We ran HSE06 hybrid DFT on the V_N[0] defect (4-fold site) in WYN3 (Cmcm) (30 atoms per supercell) and found that its calculated widest DOS gap near the Fermi level EF is 1.961 eV and its calculated gap between the highest occupied and lowest unoccupied levels is 0.000 eV.

We ran TPSSh on Na2KSbCl6 (R3) and found that its calculated widest DOS gap near the Fermi level EF is 4.434 eV and its calculated gap between the highest occupied and lowest unoccupied levels is 4.434 eV.